Simulation summary

formula & case & theory & remark & average bond length for the stretching mode [angstrom] \\
\hline
amorphous SiO$_{2}$ with 4.1 OH/nm² & band of the C-C stretch of CH3 bonded to C (mixed with the N-C stretch of CH2 bonded to C and N; the lower in wavenumber of 2 such; one mode per cell) at the reacting site after the step O-H* + (O)2Hf(NEtMe)2* → (O)3Hf(NEtMe)* + HNEtMe (earlier: Hf(NEtMe)4 binds at O-H and loses NEtMe as HNEtMe, then the grafted group loses NEtMe as HNEtMe to another O-H), 1.5 nm² cell & DFT (PBEsol) & one small patch, and a learned potential made the glass; the product may have lower forms & 1.521 \\